DFT results

Compound, Space group, System, Functional, Remark, Result, lab value
quaternary Heusler CrFeCoGe, -, +1.6% biaxial strain in the (001) plane, HSE12s, -, density of states within about 0.2 eV of the Fermi energy 0.432 states/eV per atom; spin polarization near the Fermi level -28.99 %; maximum local spin moment 2.889 Bohr magnetons, -
Lu3O, P63/mcm, "+1.6% biaxial strain in the (10-10) plane, other dimensions held", r²SCAN, -, density of states within about 0.2 eV of the Fermi energy 0.841 states/eV per atom; avg. in-plane stress (+ = tension) 2.726 GPa, -
B5N3As2, Cm, +1% biaxial strain in the (001) plane, GGA-PBEsol, -, density of states within about 0.2 eV of the Fermi energy 0.023 states/eV per atom; strain energy 2.411 meV atom⁻¹; avg. in-plane stress (+ = tension) 4.774 GPa, -
intermetallic Ni4Au5, I4/mmm, on the lattice of Pd4Au5, r²SCAN, -, density of states within about 0.2 eV of the Fermi energy 1.165 states/eV per atom; maximum local spin moment 0.728 Bohr magnetons, -
strontium copper oxide (Sr2Cu3O5), Cmmm, +2% biaxial strain in the (010) plane, SOGGA, -, density of states within about 0.2 eV of the Fermi energy 0.326 states/eV per atom, -
intermetallic Hf3Ga2, P4/mbm, +3% biaxial strain in the (001) plane, HISS, -, density of states within about 0.2 eV of the Fermi energy 0.637 states/eV per atom; avg. in-plane stress (+ = tension) 2.061 GPa, -
MnPd, P4/mmm, +3% biaxial strain in the (001) plane, r²SCAN, not the ground state; doubtful: it relaxed to a cell whose proportions differ from the given one's by over 8%, density of states within about 0.2 eV of the Fermi energy 0.442 states/eV per atom; mean carrier speed at the Fermi energy 6.792 10⁵ m/s; spin polarization near the Fermi level -35.13 %; maximum local spin moment 4.151 Bohr magnetons; strain energy 0.685 meV atom⁻¹; avg. in-plane stress (+ = tension) -1.602 GPa, "unstrained MnPd (CuAuI type, P4/mmm): ordered moment 4.4 μB (for Mn, 298 K, neutron diffraction)"
Ge2Si5C, P3m1, at 6 GPa, M11-L, -, density of states within about 0.2 eV of the Fermi energy 0.063 states/eV per atom, -
intermetallic Ta4Nb3W, P4/mmm, +1.6% uniaxial strain along [100], HSE, -, density of states within about 0.2 eV of the Fermi energy 1.002 states/eV per atom, -
Al4As3N, Pm-3m, on the lattice of Ga4As3N, MS-B86bl, doubtful, density of states within about 0.2 eV of the Fermi energy 0.419 states/eV per atom, -
intermetallic TiCo7, Fm-3m, -0.75% biaxial strain in the (001) plane, GGA-PBEsol, -, density of states within about 0.2 eV of the Fermi energy 1.235 states/eV per atom; spin polarization near the Fermi level -45.58 %; maximum local spin moment 1.366 Bohr magnetons; MAE (positive for easy axis) 0.011 meV atom⁻¹; MAE per unit volume (positive for easy-axis anisotropy) 0.160 MJ/m³; orbital moment of the most magnetic element 0.057 Bohr magnetons, -
intermetallic CoFeAl, I4mm, -, LDA (VWN), -, density of states within about 0.2 eV of the Fermi energy 0.685 states/eV per atom; mean carrier speed at the Fermi energy 2.913 10⁵ m/s; spin polarization near the Fermi level -30.40 %; maximum local spin moment 1.926 Bohr magnetons, -
CuCdGe2As4, I-4, +2.4% biaxial strain in the (001) plane, rev-vdW-DF2, "doubtful: the average over energy may be far from the value at the Fermi level itself, and can even change the other way", density of states within about 0.2 eV of the Fermi energy 0.477 states/eV per atom, -
intermetallic MoFeIr2, P4/mmm, -, GGA-PBEsol, -, density of states within about 0.2 eV of the Fermi energy 0.752 states/eV per atom; mean carrier speed at the Fermi energy 4.019 10⁵ m/s, -
intermetallic CuCo5, Cmmm, +2.25% biaxial strain in the (100) plane, HSE, "doubtful: the cells may be in different spin or electronic states, so their differences needn't come from the stated change", density of states within about 0.2 eV of the Fermi energy 0.316 states/eV per atom; spin polarization near the Fermi level -37.41 %; maximum local spin moment 2.123 Bohr magnetons, -
strontium nickel phosphide (SrNi2P2), I4/mmm, "+2.4% biaxial strain in the (110) plane, other dimensions held", rSCAN, -, density of states within about 0.2 eV of the Fermi energy 0.608 states/eV per atom, -
Pt3TeS3Se2, P3m1, -1% biaxial strain in the (0001) plane, r²SCAN+D3(BJ), -, density of states within about 0.2 eV of the Fermi energy 0.118 states/eV per atom; strain energy 2.173 meV atom⁻¹; avg. in-plane stress (+ = tension) -1.774 GPa, -
intermetallic MnIr3Al2, P-3m1, at 20 GPa, GGA-PBEsol, -, density of states within about 0.2 eV of the Fermi energy 0.324 states/eV per atom; spin polarization near the Fermi level 97.58 %; maximum local spin moment 3.276 Bohr magnetons; MAE (positive for easy axis) 0.169 meV atom⁻¹; MAE per unit volume (positive for easy-axis anisotropy) 2.156 MJ/m³; orbital moment of the most magnetic element 0.078 Bohr magnetons, -
MoSi2-type Zr2Cu, -, -, r²SCAN, -, density of states within about 0.2 eV of the Fermi energy 0.563 states/eV per atom; mean carrier speed at the Fermi energy 4.064 10⁵ m/s, -
CuAl2-type FeSn2, -, +4.5% shear strain between [100] and [001], HSE, -, density of states within about 0.2 eV of the Fermi energy 0.258 states/eV per atom; spin polarization near the Fermi level 6.45 %; maximum local spin moment 2.671 Bohr magnetons, "unstrained FeSn2 (C16 (CuAl2 type), I4/mcm): ordered moment 1.64 μB (for Fe, 5 K)"
MnSi, Pm-3m, -, SCAN, -, density of states within about 0.2 eV of the Fermi energy 0.935 states/eV per atom; mean carrier speed at the Fermi energy 4.078 10⁵ m/s, -
intermetallic Zr3Rh2Cu, P4/mmm, -, r²SCAN, -, density of states within about 0.2 eV of the Fermi energy 0.739 states/eV per atom, -
molybdenum arsenide (MoAs2), Cmc2_1, +2% biaxial strain in the (001) plane, r²SCAN, -, density of states within about 0.2 eV of the Fermi energy 0.190 states/eV per atom; strain energy 12.12 meV atom⁻¹; avg. in-plane stress (+ = tension) 5.653 GPa, -
intermetallic MnPd2Au, Fm-3m, -, r²SCAN, -, density of states within about 0.2 eV of the Fermi energy 0.223 states/eV per atom; mean carrier speed at the Fermi energy 8.317 10⁵ m/s; spin polarization near the Fermi level 0.00 %; maximum local spin moment 4.176 Bohr magnetons, -